Computed values

We ran r2SCAN on Na interstitial at the 90° Shockley partial dislocation in silicon (Fd3̄m) (Burgers vector 1/6⟨112⟩, line along ⟨110⟩, glide plane (111), core structure: glide set, with the double-period reconstruction, one defect per 15.4 Å of line) (remark: this method missed its lab check) and found that its binding energy to the dislocation in charge state +1 (positive = attractive) is 1.33 eV.

We ran dielectric-dependent r²SCAN hybrid on r²SCAN geometries on Be_i at the 90° In-core Shockley partial in indium phosphide (F4̄3m) (Burgers vector 1/6⟨112⟩, line along ⟨110⟩, glide plane (111), core structure: glide set, with the double-period reconstruction, one defect per 16.7 Å of line) (remark: the same calculation in r2SCAN missed its lab check in Si; the clean core has a lower form, which was corrected for; the core shifts or is rebuilt, so it depends on the defects' spacing; includes the potential of a charged line, which depends on the cell) and found that its binding energy to the dislocation in charge state +2 (positive = attractive) is 1.49 eV.

We ran HSE06 on r²SCAN geometries on substitutional V on the Si site at the C core of the Lomer edge dislocation in silicon carbide (F4̄3m) (Burgers vector 1/2⟨110⟩, line along ⟨110⟩, glide plane (001), core structure: 5/7 ring, one defect per 12.3 Å of line) (remark: the same calculation in r2SCAN missed its lab check in Si; may be much too strong, as the cell's other dislocations add to the shear; the crystal between the cell's cores is strongly sheared) and found that its Eb to the dislocation (Eb > 0 attractive), EF − E_VBM = 0.34 eV is 0.49 eV and its Eb to the dislocation (Eb > 0 attractive), EF − E_VBM = 2.18 eV is 1.82 eV.